compound; symmetry; case; theory; result
ZnCoP2O7; P21/c; at 300 K; r2SCAN+U; "lattice thermal conductivity along the a axis 3.5 W m-1 K-1; κ_ph ∥ b 2.8 W m-1 K-1; lattice thermal conductivity along the c axis 3.5 W m-1 K-1"
GeSiAsP; No. 156; -; r2SCAN+rVV10; "mean onsite force constant of the germanium atoms 221 N/m; mean onsite force constant of the silicon atoms 213 N/m; mean onsite force constant of the arsenic atoms 176 N/m; mean onsite force constant of the phosphorus atoms 168 N/m"
olivine-type NaTmGeO4; -; 600 K; r2SCAN; "lattice thermal conductivity along the a axis 2.2 W m-1 K-1; κ_ph ∥ b 3.3 W m-1 K-1; lattice thermal conductivity along the c axis 2.4 W m-1 K-1"
CuGaAlO4; P4122; -; r2SCAN; "phonon free energy F_ph(50 K) 75 meV/atom; phonon free energy F_ph(100 K) 74 meV/atom; phonon free energy F_ph(200 K) 68 meV/atom; phonon free energy F_ph(298 K) 55 meV/atom; phonon free energy F_ph(600 K) -19 meV/atom; phonon free energy F_ph(1000 K) -171 meV/atom"